Simulation summary

Crystal  Symmetry  System  Functional  Remark  Result  measured
Ga2InAg  Pmm2, orthorhombic  cell parameters taken from AgInSn2  hybrid DFT (HSE06)  doubtful: it relaxed to a cell whose proportions differ from the given one's by over 8%  calculated bandgap 0.00 eV  -
cubic boron monoarsenide  -  external pressure of 3 GPa  AFQMC  -  incompressibility 158 GPa  BAs (cubic, F-43m) at ambient pressure: bulk modulus 142 GPa (single crystal)
NbHf2ZrN4  P4/mmm, tetragonal  -  DFT-PBEsol  -  lowest optical phonon frequency at Γ (imaginary shown as negative) 101.3 1/cm  -
Ti3Ir2CuGa2Al  Amm2  -  SOGGA11  -  electronic DOS in a window of about ±0.2 eV centered on the Fermi energy 0.476 states/eV per atom  -
Ga4PAsSb2  P-4m2, tetragonal  -  rSCAN  -  volume per atom 25.1 Å^3/atom  -
rock-salt potassium bromide  -  -  TASK  -  calculated bandgap 8.05 eV  band gap 7.4 eV
IrRu5CrTi  Amm2, orthorhombic  external pressure of 12 GPa  r2SCAN+SOC  -  volume per atom 13.1 Å^3/atom  -
AlGaSrTe4  P4/nbm, tetragonal  -  hybrid DFT (HSE06)  -  calculated bandgap 1.43 eV  -
SnInPd  F-43m, cubic  -  AM05  -  volume per atom 21.8 Å^3/atom  -
AgMoTiHf  P4mm, tetragonal  -  DFT (LDA)  -  electronic DOS in a window of about ±0.2 eV centered on the Fermi energy 0.836 states/eV per atom; Fermi-surface average of v_F 3.633 10⁵ m/s  -
ordered Mg0.25Cd0.75Te  Pmm2, orthorhombic  [001]–[010] shear strain: +3.6%  hybrid DFT (HSE06)  -  calculated bandgap 1.81 eV  -
CuCNSe  R3m, rhombohedral  -  PET-OMAD-S (machine-learned potential)  -  isotropic shear modulus μ (Hill approximation) 14.17 GPa; VRH Young's modulus 38.54 GPa; C11 51.42 GPa; C12 28.79 GPa; C13 31.48 GPa; C33 181.7 GPa  -
LaPtBiO6  P312  -  OFR2  -  calculated bandgap 1.19 eV  -
B7NP6  I-4m2, tetragonal  -  GFN1-xTB (tight binding)  -  electron effective mass m* 0.45 m0  -
TlGeI3  R-3, rhombohedral  cell parameters taken from TlSnI3  PET-OMat-S (machine-learned potential)  -  lowest optical phonon frequency at Γ (imaginary shown as negative) 16.07 1/cm  -
tantalum disulphide (TaS2)  R-3m, rhombohedral  -  HSE06+D3(BJ)  -  lowest optical phonon frequency at Γ (imaginary shown as negative) 240.2 1/cm  -